Simulation summary

NbZn5 (Cmmm) by DFT (r2SCAN) -> interband ε_2 at 3 eV 17, interband ε_2 at 5 eV 14
InTaRu2 (P4/mmm, no. 123) by DFT (r2SCAN) -> reflectivity for light of wavelength 450 nm 55 %, reflectivity for light of wavelength 550 nm 54 %, reflectivity for light of wavelength 633 nm 51 %, reflectivity for light of wavelength 650 nm 51 %
Fe5B3 (I4/mcm, no. 140) by DFT (r2SCAN) -> g(E_F) 0.46 per eV per atom
Al4PdRuY2 (Amm2, no. 38) by DFT (r2SCAN) -> worst-axis resistivity scaling figure of merit ρ_0 × λ 20.8 ×10⁻¹⁶ Ω m²
C12H7FO3 (P-1, no. 2) by hybrid DFT (HSE06) -> computed lowest direct bandgap 3.69 eV, computed energy gap including spin-orbit interaction 3.44 eV
In8RhU2 (P4/mmm, no. 123) by DFT (r2SCAN) -> average QTAIM atomic volume of U 23.8 Å^3, average QTAIM atomic volume of Rh 21.3 Å^3, average QTAIM atomic volume of In 24.1 Å^3
Sn4Mg7Sr3 (C2/m, no. 12) by DFT (r2SCAN) -> g(E_F) 0.30 per eV per atom
BaSbSe2F (P4/nmm) by r²SCAN+rVV10 -> ΔE_f -1.9 eV per atom